| formula | symmetry | system | functional | remark | result |
|---|---|---|---|---|---|
| amorphous oxide of Ga and Zn in the atomic ratio 1:5 | - | Zn atom (bonded to 3 O at 1.86 to 1.92 Å), quenched structure 1, no defects | LAK on r2SCAN geometries | such values missed their lab check; a learned potential made the glass | quadrupole coupling C_Q of ⁶⁷Zn 55.8 MHz |
| beta-silicon nitride | - | Pt at an interstitial site, charge +1, spin 1/2, about Ci symmetry, nucleus: N with 3 Si at 1.74 to 1.75 Å, 2.67 Å from the atom with the most spin, mean of 2 alike | PBEsol on HSE06 geometries | - | isotropic ¹⁴N hyperfine coupling a -1.03 MHz; axial ¹⁴N hyperfine coupling b (A∥ = a + 2b) -0.10 MHz; quadrupole coupling eQVzz/h of ¹⁴N -1.94 MHz; net spin on the atom (in its Voronoi cell) -0.006 electrons |
| bare Ru(0001) vs. a-SiO2 (4.1 OH/nm²) | - | initial uptake of tricarbonyl(trimethylenemethane)ruthenium after the inhibitor benzaldehyde (100 Pa; a layer with a one-molecule gap in each cell wherever it stays), at 10 Pa precursor | transition-state theory on r2SCAN+rVV10 (no better than guessing on published processes) | this method missed its lab check on sticking probabilities; first steps on ideal surfaces, not a film's selectivity; one patch of a glass that a learned potential made; the reference surface relaxed to a lower form; the slab has a lower form; this approach missed its lab check on selectivity; uptake on Ru(0001) may be too high | log10 of the uptake rate on Ru(0001) over that on SiO2 (150 °C) 6.8 |
| a parallel bilayer of HfS2 on ZrS2 in AbC BcA stacking | - | sites lettered from the bottom, anions in capitals, strained to a common lattice | HSE06-D3(BJ) on r2SCAN+rVV10 geometries | not checked against measurements | electrostatic potential step (vacuum above minus below) 7.8 mV |
| greenockite (cadmium sulfide) | - | Ti at an interstitial site | HSE06 | a lower state may be missing; this method missed its lab check on levels | emission width at 300 K (electron capture at charge +3) 0.40 eV |
| gaseous GeCl2(OMe) | - | name: dichloro(methoxo)germanium | ωB97M-V without VV10//ωB97X-D3(BJ) | - | dipole moment 2.35 D |
| tetragonal germanium dioxide | - | S incorporated on the O sublattice, uncharged | r2SCAN | - | on-site force constant of S (softest direction) 4.7 eV/Å²; on-site force constant of S (intermediate direction) 28.5 eV/Å²; on-site force constant of S (stiffest direction) 45.0 eV/Å² |
| rutile TiO2 with 4 Zr for Ti in 8 formula units | - | one quasi-random cell, stress-free, space group Cm | DD-PBE0 on r2SCAN+rVV10 geometries | not checked against measurements; its symmetry isn't settled | theoretical band gap 3.76 eV |
| acetylacetone (enol) adsorbed on hydroxylated hexagonal La2O3(0001), with 10.0 OH per nm² | - | molecular adsorbate, areal density 0.83 nm⁻² | rev-vdW-DF2//r2SCAN+rVV10 | not checked against measurements; one of several forms of this termination; the surface is metastable, as it has a lower form; at best metastable, as a reacted form is lower in r2SCAN+rVV10; a bond of the surface opens | adsorption energy (negative if bound) -0.87 eV |
| Mn on the Sc site at the Σ5 (210)[001] symmetric tilt grain boundary of L1_2 Al3Sc | - | solute concentration per unit boundary area: 0.89 nm⁻² | r2SCAN + Landauer transport | this method missed its lab check on pure metals' clean boundaries; what a magnetic solute adds depends strongly on the functional; may not be converged | specific resistance added to the clean boundary's 0.16 fΩ m²; specific resistance 1.70 fΩ m²; mean electron reflection probability 49.5 %; Landauer conductance per area 0.2911 ×10¹⁵ S/m² |
| gaseous AlMe(SH)⁺ | - | singlet, cation of: methyl(sulfanyl)aluminium | ωB97X-D3(BJ) | - | zero-point energy 1.229 eV; lowest harmonic wavenumber 55 cm-1; highest harmonic wavenumber 3157 cm-1 |
| monoclinic zirconia | P21/c, #14 | Sn incorporated on the Zr sublattice, most stable configuration of each charge state | HSE06 | not checked against measurements | lowest principal value of the elastic dipole (positive if it expands the crystal) (charge -2, Fermi level at the valence band top) 12.3 eV; middle principal value of the elastic dipole (positive if it expands the crystal) (charge -2, Fermi level at the valence band top) 16.7 eV; highest principal value of the elastic dipole (positive if it expands the crystal) (charge -2, Fermi level at the valence band top) 24.2 eV |